DFT results

formula; space group; functional; Re(ε) at 633 nm; ε″(633 nm)
Ti3Ag; P4/nmm; DFT-r2SCAN; -6.6; 22
BaAu4Sn6; P-6m2; DFT-r2SCAN; -15; 27
Nb5Mn4Fe; P4/mmm; DFT-r2SCAN; 12; 44
Rh6Zn5Sn; Cmmm; DFT-r2SCAN; 0.72; 17
Cu5GaGe; Cmcm; DFT-r2SCAN; -8.9; 13
Zr6RuO; P-1; DFT-r2SCAN; 3.5; 25
ordered ScMg0.5Zn1.5; P4/mmm; DFT-r2SCAN; -5.1; 19
Pd3Cu2In; Cmmm; DFT-r2SCAN; -6.8; 17
RhSn3; Cmce; DFT-r2SCAN; 2.1; 30
La2IrPt; P21/m; DFT-r2SCAN; 8.9; 25
Mg6Zn5Sn; Immm; DFT-r2SCAN; -20; 23
SrMg3Cu2; P6/mmm; DFT-r2SCAN; -15; 9.8
Ta2Ru3Zn; P4/mmm; DFT-r2SCAN; 17; 32
YPd4Si2; P42/mnm; DFT-r2SCAN; -7.9; 14
Ca6Au2Ga; Fmmm; DFT-r2SCAN; -12; 8.3
La6Zn5Ga; Cmmm; DFT-r2SCAN; -4.4; 21
IrInGe; P4/nmm; DFT-r2SCAN; -4.4; 8.3
Mg3Ga4Al4; Immm; DFT-r2SCAN; -14; 34
RhPd6Zn5; Cmmm; DFT-r2SCAN; -8.4; 20
Ag2Te2S; C2/m; r2SCAN+rVV10; 3.5; 7.2
Mg2Au2Ga3; C2/m; DFT-r2SCAN; -12; 26
BaCu4Se4; I4/m; DFT-r2SCAN; 4.7; 1.1
Mg2Rh9Zn; P4/mmm; DFT-r2SCAN; -26; 23
Mg5Sn2; Cmcm; DFT-r2SCAN; -0.09; 40
Rh4PdPt2; R-3m; DFT-r2SCAN; -32; 25
NbNi12Ge3; P4/mmm; DFT-r2SCAN; -12; 29
La2PdZn4Si3; P-4m2; DFT-r2SCAN; 5.9; 23
La3Rh8Bi; R3m; DFT-r2SCAN; -5.1; 24
Sr2NiZn3Ga4; P-4m2; DFT-r2SCAN; -10; 13
Au6Zn; R-3m; DFT-r2SCAN; -15; 2.2
Hf6Rh7Al16; Fm-3m; DFT-r2SCAN; 8.0; 15
La2Au3Ga4Al; P-4m2; DFT-r2SCAN; -1.3; 21